Computed values

Hf3Ir3Co3Al2In [Imm2, #44] by DFT (PBEsol) => formation energy referenced to the F-43m phases of HfIrCoAl and HfIrCoIn 1.554 meV per atom, Poisson's ratio (Voigt–Reuss–Hill average) 0.326, vL (polycrystal) 4.769 km/s, transverse elastic wave velocity in the polycrystal 2.423 km/s, Debye temperature ΘD from the average sound velocity 328.0 K
MgCd2ZnTe4 [P-42m, #111] by DFT (r2SCAN) => cell volume per atom 33.1 Å³/atom